Computed values

Task: estimate the PET-OMat-S (machine-learned potential) result for Si2C3 (space group I-4m2).
Answer: Tr(κL)/3 at room temperature 60.85 W m-1 K-1, lattice thermal conductivity perpendicular to the c axis at room temperature 66.98 W m-1 K-1 and average lattice thermal conductivity of the isotopically pure crystal at room temperature 64.25 W m-1 K-1

Q: What does r²SCAN give for Au2SnSb (space group R3m)?
A: The cell length a is 4.176 Å, the unit-cell parameter c is 18.79 Å, the crystal density is 11.14 g/cm3 and the mean nearest-neighbour distance is 2.852 Å.

Task: estimate the GGA-PBEsol result for Ni2GaGe (space group No. 194).
Answer: wavenumber of the lowest-lying optical phonon at the Brillouin zone centre (negative if imaginary) 18.22 1/cm, phonon contribution to the basal-plane electrical resistivity at room temperature 11.84 uOhm cm, c-axis resistivity due to electron-phonon scattering at room temperature 19.21 uOhm cm, λ 0.285 and electron mean free path at room temperature 9.879 nm

Q: What does BEEF-vdW give for InAl4P4As (space group No. 160)?
A: The hole effective mass (harmonic mean over directions) is 0.354 m₀.

Task: estimate the r2SCANh result for Hg3Cd2Se5 (space group No. 160).
Answer: calculated Eg 0.28 eV

Task: estimate the DFT-LDA result for Pb7C3 (space group No. 44).
Answer: N(E) within ~0.2 eV of EF 0.386 states/eV per atom

Q: What does GGA-PBEsol give for MgZrIrAl (space group No. 216) (remark: without LO-TO splitting)?
A: The highest optical phonon frequency at Γ is 337 1/cm.

Q: What does GGA-PBEsol give for MgZn3Se3Te (space group No. 25) (constrained to the CdZn3Se3Te lattice)?
A: The wavenumber of the lowest-lying optical phonon at the Brillouin zone centre (negative if imaginary) is 47.77 1/cm.

Q: What does r²SCAN give for LaNiO2 (space group No. 123) ((100) in-plane biaxial strain of -3%, no out-of-plane cell relaxation)?
A: The magnetization M is 0.23 μ_B/atom.

Task: estimate the GGA-PBEsol result for Cs3PS3 (space group No. 160) (remark: without LO-TO splitting).
Answer: highest optical phonon frequency at Γ 440 1/cm

Q: What does MACE-MPA-0 (machine-learned potential) give for LaGdLu2Co4Si4 (space group No. 44)?
A: The aggregate shear-wave velocity VS is 2.468 km s⁻¹ and the θD from elastic constants is 313.7 K.

Q: What does GGA-PBEsol give for CsInTe (space group No. 156)?
A: The hole effective mass (harmonic mean over directions) is 0.567 m₀, the modulus of rigidity (Hill average) is 6.68 GPa, the Young's modulus E in the Hill approximation is 17.60 GPa, the elastic stiffness coefficient c11 is 24.59 GPa, the elastic stiffness coefficient c12 is 8.45 GPa and the elastic stiffness coefficient c13 is 13.82 GPa.

Task: estimate the PET-OMat-S (machine-learned potential) result for ZnAl4As4S (space group R3m) (+0.8% biaxial strain in the (0001) plane).
Answer: strain energy 1.342 meV atom⁻¹ and direction-averaged in-plane stress σip (positive for tension) 1.152 GPa

Q: What does r²SCAN give for Zn2CdC3N6 (space group C2/m)?
A: The average distance from Cd to its 6 nearest neighbors is 2.351 Å and the average distance from Zn to its 6 nearest neighbors is 2.187 Å.

Task: estimate the GGA-PBEsol result for In3AlSb2As2 (space group R3m) (+1.2% biaxial strain in the (0001) plane).
Answer: cell volume per atom 30.4 Å³/atom

Task: estimate the r2SCAN+D3(BJ)+SOC result for Nb6WAl (space group Pm-3).
Answer: N(E) within ~0.2 eV of EF 0.731 states/eV per atom

Task: estimate the HSE result for Au3Cu2 (space group No. 71).
Answer: ΔHf -0.07 eV per atom

Task: estimate the PET-OMat-S (machine-learned potential) result for Al5P3AsSb (space group No. 160).
Answer: cell volume per atom 23.0 Å³/atom

Q: What does r²SCAN give for YRhZn (space group No. 63)?
A: The λ is 0.363 and the electron mean free path at room temperature is 6.760 nm.

Q: What does r²SCAN give for K3NaN4Cl2 (space group No. 8)?
A: The N(E) within ~0.4 eV of EF is 0.468 states/eV per atom, the highest Γ-point phonon frequency of the simulation cell is 1929 1/cm and the enthalpy of mixing ΔH_mix from the C2/m end members K2N2Cl and Na2N2Cl is 13.80 meV atom⁻¹.

Task: estimate the r²SCAN result for Zr2GaP (space group No. 166).
Answer: N(E) within ~0.2 eV of EF 0.241 states/eV per atom, avg. Fermi velocity vF 3.887 10⁵ m/s, free-carrier plasma energy averaged over all directions 1.899 eV, intraband plasma frequency ωp (E ∥ ab) 1.980 eV, ωp ∥ c 1.725 eV and direction-averaged ρλ 60.13 10⁻¹⁶ Ω m²

Task: estimate the DFT-LDA result for GeSH2 (space group No. 8).
Answer: cell volume per atom 16.7 Å³/atom

Q: What does r²SCAN give for SrPtTe (space group No. 109)?
A: The cell volume per atom is 27.0 Å³/atom.

Task: estimate the PET-OMAD-S+D3(BJ) (machine-learned potential) result for GeGaAsSe (space group P3m1) (remark: without LO-TO splitting).
Answer: highest optical phonon frequency at Γ 314 1/cm

Task: estimate the r²SCAN result for Sc3YAlN5 (space group I4mm).
Answer: cell volume per atom 11.6 Å³/atom

Q: What does HSE give for MgCd2ZnO4 (space group No. 160)?
A: The calculated smallest direct gap is 1.489 eV.

Task: estimate the r²SCAN result for SrThBr6 (space group R-3).
Answer: wavenumber of the lowest-lying optical phonon at the Brillouin zone centre (negative if imaginary) 36.88 1/cm

Q: What does r2SCAN+D3(BJ)-ATM give for ScNbO4 (scandium orthoniobate) (space group No. 216)?
A: The ε(0) is 4.6.

Task: estimate the GGA-PBEsol result for GaBP2 (space group P-4m2) (-0.8% uniaxial strain along [100]).
Answer: cell volume per atom 15.4 Å³/atom

Q: What does GGA-PBEsol give for ScYTa2O8 (space group No. 3)?
A: The ε(0) is 23.9.

Q: What does revPBE0 give for Tl2NaInF6 (space group No. 87)?
A: The calculated smallest direct gap is 6.412 eV.

Task: estimate the HSE result for Cs2Sb2STe2Se (space group No. 1).
Answer: cell volume per atom 44.6 Å³/atom